DFT results

Fe(C2H8N2)2(H2O)2³⁺ (aq), octahedral, doublet, ligand bound by 4 amine N; ligand, in any protonation state: ethylenediamine by ωB97M-V/SMD//B3LYP-D4 with no outer waters => lowest Wiberg bond order from Fe to the ligand's amine N 0.40, highest Wiberg bond order from Fe to the ligand's amine N 0.47, lowest Wiberg index between iron and an aqua ligand 0.27, largest Fe–water Wiberg bond order 0.30